Calculated properties

c-elemental silicon, carbon interstitial, charge state +1, C_2v symmetry
functional: r2SCAN
C–Si bond length (shortest at the defect, 64-site supercell): 1.766 angstrom
total spin magnetic moment: 1 μB

beta-trisilicon tetranitride, carbon–vacancy defect pair (C_N–Vac_N), q = 0, point group Cs
functional: r2SCAN
smallest bond length r(C–Si) at the defect centre: 1.681 angstrom
total spin magnetic moment: 0 μB